DFT results

| crystal | case | method | remark | result |
|---|---|---|---|---|
| O vacancy with added OH near the interface of SiO2 on Si0.75Ge0.25(001) strained to Si | 0.3 Å into the Si0.75Ge0.25 from interface 1 | TASK | one site in one model; a lower structure may be missing; the same calculation in HSE06 missed its lab check | transition level above valence band of Si0.75Ge0.25 (+1/-1) 0.79 eV |
| Si vacancy near the interface of HfO2/SiO2 on Si0.75Ge0.25(001) pseudomorphically strained to Si | 3.1 Å into the Si0.75Ge0.25 from interface 1, the upper (001) face of Si0.75Ge0.25 against SiO2 | DFT (r2SCAN) | one site in one model; a metastable level in HSE06; the defect moves or rebonds away from this site; a nearby site is lower; a lower state of another sort isn't counted; the same calculation in HSE06 missed its lab check | transition level above valence band of Si0.75Ge0.25 (-1/-2) 0.08 eV |